crystal	space group	case	theory	remark	result
W self-diffusion along the Σ13 (431)[-111] symmetric tilt grain boundary in bcc W	-	-	RPBE	the same calculation in r2SCAN missed its lab check	energy required to form a W vacancy 2.11 eV; W self-interstitial formation energy 2.55 eV
amorphous InGaZnO₄	-	O atom (bonded to 2 In, 1 Ga and 1 Zn; 3.26 Å from the defect) at an O vacancy (charge 0; the missing O was bonded to 3 In and 1 Ga; nearest metals In at 1.9 Å, In at 2.0 Å, In at 2.5 Å, Ga at 2.5 Å and Ga at 2.9 Å)	DFT-r2SCAN	such values missed their lab check; a learned potential made the glass	NQCC C_Q for ¹⁷O -2.85 MHz; electric-field-gradient (EFG) asymmetry η 0.70
gas-phase reaction InMe3 + H2O → InMe2(OH) + CH4	-	-	PBE0-D3(BJ)	not checked against measurements; the barrier from the reactants' complex may be much higher	apparent enthalpy barrier of the single step at 298 K, relative to infinitely separated reactants 32.6 kJ mol⁻¹; activation entropy at 298 K and 1 bar for a single step, relative to separated reactants -142 J/(mol K)
CCHCHCHCCH2CH2CHO adsorbed on Rh(111)	-	-	RPBE//rev-vdW-DF2	the same calculation in rev-vdW-DF2 missed its lab check; some starts fell apart, so it may be short-lived	energy of formation from CH₄(g), H₂O(g) and H₂(g) 10.55 eV
MoCl₂* + H* → MoCl* + HCl* step on the (110) surface of Mo	-	-	harmonic transition-state theory on r2SCAN+rVV10//rev-vdW-DF2	the same calculation in rev-vdW-DF2 missed its lab check on barriers; probably too high; only an estimate, as no saddle converged	log10(k_f/s⁻¹) at 200 °C, per site at unit coverages -19.2; log10(k_f/s⁻¹) at 300 °C, per site at unit coverages -13.0; log10(k_f/s⁻¹) at 400 °C, per site at unit coverages -8.6; base-10 logarithm of the per-site reverse rate constant in s⁻¹ at 300 °C and unit coverages 8.7
gaseous RhF6	-	10 Pa in 100 Pa of N2	unimolecular rate theory on PBE0-D3(BJ)	the same calculation in ωB97M-V missed its lab check on main-group rates; faster routes may be missing	log k upper limit (base 10, k in s⁻¹) for total one-step unimolecular decomposition at 100 °C -8.8; log k upper limit (base 10, k in s⁻¹) for total one-step unimolecular decomposition at 200 °C -3.8; log k upper limit (base 10, k in s⁻¹) for total one-step unimolecular decomposition at 300 °C -0.8; log k upper limit (base 10, k in s⁻¹) for total one-step unimolecular decomposition at 400 °C 1.2; T at which k_uni,max = 0.01 s⁻¹ (upper bound, all one-step unimolecular decomposition channels) 255 °C
V_O-2H complex in a-InGaZnO with In:Ga:Zn = 4:1:1	-	sample size 6 (sites that can act as electron traps), Fermi level at E_C	HSE06 (relaxed in HSE06)	a learned potential made the glass; not checked against measurements	fraction of sites for which q = +2 is the stable charge state 100 %
Ta_W point defect in suspended monolayer 2H-WS₂	-	-	r2SCAN+rVV10	not checked against measurements	neutral formation energy from bcc Ta and bcc W -0.57 eV
single P atom adsorbed on Cu(100)	-	-	r2SCAN+rVV10	this method missed its lab check on barriers	E_d (hopping, easiest direction) 1.167 eV
a-InGaZnO (In:Ga:Zn = 1:1:2)	-	Zn atom (bonded to 4 O; 3.98 Å from the defect) at interstitial H (charge -1; as H on metal; nearest metals Zn at 1.7 Å, Ga at 1.7 Å, Zn at 2.9 Å, Zn at 3.0 Å and In at 3.3 Å)	DFT-r2SCAN	not checked against measurements; a learned potential made the glass; usually not the lowest form at this charge; includes a lasting rearrangement of the glass; without the cell's charged background, about 0.2 eV higher per unit of positive charge; with the core hole its sign may differ	Zn 1s BE shift (initial state only) vs. mean Zn BE of the defect-free film 0.31 eV; initial-state zinc 1s core-electron binding energy minus that of the same atom without the defect 0.12 eV
isolated system of one neutral helium atom and one neutral oxygen atom	-	lowest-lying state found, measured from the free-atom dissociation limit	scalar-relativistic Hartree-Fock	not checked against measurements	potential energy of interaction with the atoms 0.6 Å apart 19.09 eV; potential energy of interaction with the atoms 0.7 Å apart 10.67 eV; potential energy of interaction with the atoms 0.8 Å apart 7.003 eV; potential energy of interaction with the atoms 0.9 Å apart 5.417 eV; potential energy of interaction with the atoms 1 Å apart 4.688 eV; potential energy of interaction with the atoms 1.1 Å apart 4.298 eV
twofold-coordinated N with a dangling bond (bonded to two Si) near Si₃N₄/Al₀.₂₅Ga₀.₇₅N interfaces on polar Al₀.₂₅Ga₀.₇₅N faces	-	5.2 Å into the amorphous Si3N4 from interface 1, the metal face, (0001), of Al0.25Ga0.75N against Si3N4, total charge 0, reaction: N• + H2 → N-H + H	HSE06 + transition-state theory with a kT/h prefactor	one path at one site in one model; not checked against measurements	log10 of the ZPE-corrected forward rate constant in s⁻¹ at 125 °C 5.7; log10 of the ZPE-corrected forward rate constant in s⁻¹ at 400 °C 8.9; log10 of the ZPE-corrected reverse rate constant in s⁻¹ at 125 °C 3.3; log10 of the ZPE-corrected reverse rate constant in s⁻¹ at 400 °C 7.5
isolated system of one neutral phosphorus atom and one neutral cadmium atom	-	lowest unrestricted SCF solution located	scalar-relativistic ωB97M-V	unlike r2SCAN's	net number of unpaired electrons at 2.2 Å 1
amorphous HfO2 with 6.7 OH per nm²	-	reaction O-H* + HfCl4 → O-HfCl3* + HCl at a full inhibitor layer of 3-hexyne (bound by hexyne + H* → C6H11*; 2.5 per nm²), 1.19 nm² cell, gas at 10 Pa	transition-state theory on HSE06-D3(BJ)//r2SCAN+rVV10	not checked against measurements; includes a rearrangement of the surface; one patch of a glass that a learned potential made; with estimated vibrations	log10 of the site-normalized net reaction rate in s⁻¹ at 150 °C, with competing channels neglected -0.9; log10 of the site-normalized net reaction rate in s⁻¹ at 250 °C, with competing channels neglected 1.7; log10 of the site-normalized net reaction rate in s⁻¹ at 350 °C, with competing channels neglected 2.8
isolated system of one neutral copper atom and one neutral cesium atom	-	lowest-lying state found, measured from the free-atom dissociation limit	scalar-relativistic LDA	not checked against measurements	potential energy of interaction with the atoms 2.4 Å apart -1.829 eV
RhTe2	Pa-3	r2SCAN structure	r2SCAN with spin–orbit coupling + Boltzmann transport with a constant mean free path	the same calculation in r2SCAN missed its lab check	ordinary R_H (295 K, B → 0) -2.19 ×10⁻¹⁰ m³/C
a-InZnO (In:Zn = 1:3)	-	54 Zn atoms, quenched sample no. 4, free of defects	DFT-r2SCAN	such values missed their lab check; a learned potential made the glass	average magnitude of the ⁶⁷Zn quadrupole coupling constant C_Q over all Zn atoms 20.7 MHz; average absolute ⁶⁷Zn NQCC (C_Q) across the 45 sites bonded to 4 O atoms 20.7 MHz; average absolute ⁶⁷Zn NQCC (C_Q) across the 8 sites bonded to 5 O atoms 17.3 MHz
amorphous Al₂O₃ with 7.2×10¹⁴ OH/cm²	-	reaction [C11H19O2]* + Mo(CO)6 → [C11H19O2]Mo(CO)5* + CO at a full inhibitor layer of 2,2,6,6-tetramethyl-3,5-heptanedione (enol) (bound by Hthd + OH* → C11H19O2* + H2O; 1.8 per nm²), less one molecule per cell,, 1.11 nm² supercell, gas pressure 10 Pa	transition-state theory on HSE06-D3(BJ)//r2SCAN+rVV10	not checked against measurements; one patch of a glass that a learned potential made; the slab has a lower form; with estimated vibrations	log10 of the site-normalized net reaction rate in s⁻¹ at 150 °C, with competing channels neglected -14.4; log10 of the site-normalized net reaction rate in s⁻¹ at 250 °C, with competing channels neglected -11.8; log10 of the site-normalized net reaction rate in s⁻¹ at 350 °C, with competing channels neglected -10.0
amorphous HfO2 on amorphous Al2O3	-	Hf atom (bonded to 6 O at 1.99 to 2.63 Å; 2.1 Å from the defect's centre; 2.8 Å into the amorphous HfO2 from the interface) at an O vacancy (charge 0; 1.7 Å into the amorphous HfO2 from the interface) in a stack	PBEsol ΔSCF on HSE06 geometries	atoms' shifts narrowly missed their lab check; one small model of the interface; the frozen core made Hf's shifts 21% too large in test molecules	Hf 4f chemical shift relative to the same atom in the absence of the defect -0.31 eV; initial-state contribution to the Hf 4f core-level shift relative to the same atom without the defect 0.08 eV; final-state term of ΔE_B(Hf 4f) relative to the same atom in the defect-free model -0.39 eV
gas-phase dissociative ionization e⁻ + PHMe2 → PHMe + CH3⁺ + 2 e⁻	-	-	B2GP-PLYP-D3(BJ)//ωB97X-D3(BJ)	not checked against measurements	thermodynamic threshold (T = 0 K) 12.75 eV
monoclinic P21/c Hf₀.₅Zr₀.₅O₂ with 3.12% cation-site Mg doping and 1.56% of O sites vacant for charge compensation	-	in-plane lattice fixed to the polar phase's (111) plane at -2% biaxial strain, most stable orientation of this phase, one Zr₁₆Hf₁₅MgO₆₃ special quasirandom structure	DFT-r2SCAN	not checked against measurements; the monoclinic phase is strongly distorted	energy relative to the polar orthorhombic Pca2_1 film -4.1 meV per formula unit
BN (boron nitride)	#216	Ti_B at the (111) intrinsic stacking fault, defect charge of +1	HSE06 on r2SCAN geometries	not checked against measurements	dopant segregation energy at the site closest to the fault plane, taken from the side of the polar fault with the lower dopant energy, negative values meaning segregation is favored -0.453 eV
H₂O adsorbate on a Sc/Si-terminated ScSi(010) slab (bulk axes c < a < b)	-	-	RPBE//rev-vdW-DF2	the same calculation in rev-vdW-DF2 missed its lab check on binding energies	ΔG_ads (harmonic approximation, 200 °C, 10 Pa) 0.55 eV; ΔG_ads (harmonic approximation, 300 °C, 10 Pa) 0.76 eV; ΔG_ads (harmonic approximation, 400 °C, 10 Pa) 0.97 eV
gas-phase reaction AlH2F → AlHF + H	-	-	ωB97M-V//PBE0-D3(BJ)	not checked against measurements	bond strength as the dissociation enthalpy at T = 298 K 358.6 kJ mol⁻¹; Gibbs energy change on reaction at 298 K and 1 bar 323 kJ mol⁻¹; Gibbs energy change on reaction at 500 K and 1 bar 298 kJ mol⁻¹; Gibbs energy change on reaction at 700 K and 1 bar 273 kJ mol⁻¹